Sn2TiBa3O9 (space group No. 164) by DFT (r2SCAN) => averaged Ba self-IFC 121 N/m, averaged Ti self-IFC 277 N/m, averaged Sn self-IFC 402 N/m, averaged O self-IFC 164 N/m
half-Heusler SnPdZr by hybrid DFT (HSE06) => electronic dielectric constant 17.4, index of refraction 4.18, Δn 0.000, below-gap reflectance 0.377, optical polarizability 13.0 Å³ per formula unit
Ga3PdSr (space group No. 63) by DFT (r2SCAN) => plasma energy ħω_p 4.1 eV, Fermi-surface rms of the electron group velocity 0.69 ×10⁶ m/s, spin-summed density of states at the Fermi energy 0.27 per eV per atom, λep 0.32, transport EPC parameter 0.32, phonon energy at which the cumulative transport electron-phonon coupling reaches half its total 14 meV
Janus SnSeS, evaluated at temperature T = 300 K by r²SCAN+rVV10 => cubic force at classical thermal amplitudes (% of harmonic) 16, four-phonon percentage of the total scattering rate of heat-carrying phonons 5, percentage of lattice thermal conductivity from wave-like tunnelling 1
CoLa3O6 (space group No. 36), evaluated at temperature T = 600 K by r²SCAN+U => phonon frequency below which 50% of the heat is carried 45 cm-1, phonon frequency below which 90% of the heat is carried 167 cm-1
alpha-ZrNI (space group Pmmn) by r²SCAN+rVV10 => convex hull distance ΔE_hull 0.0 meV atom⁻¹, cohesive energy 5.74 eV per atom, calculated density 5.30 g/cc, DFT+SOC formation energy -1.659 eV per atom [lab value: density 5.31 g/cm³ (FeOCl type, X-ray density, X-ray powder diffraction)]
Pt2B (space group P63/mmc) by DFT (r2SCAN) => pressure shift rate of the highest-frequency vibrational mode 5.5 cm-1/GPa, mode Grüneisen parameter of the highest-frequency phonon 2.46, lowest mode Grüneisen constant from 50 cm-1 upwards 0.8, volumetric elastic modulus 231 GPa
La4N2S3 (space group No. 58), evaluated at temperature T = 600 K by DFT (r2SCAN) => lattice contribution to the thermal conductivity 1.8 W/mK, phonon thermal conductivity of the isotopically pure crystal 1.8 W/mK, lattice thermal conductivity κL for 100 nm grains 1.5 W/mK, thermal diffusivity of the lattice 1.1 mm²/s, isochoric volumetric heat capacity 1.69 MJ/(m³ K), heat-capacity-weighted phonon–phonon linewidth in per cent of frequency 4.9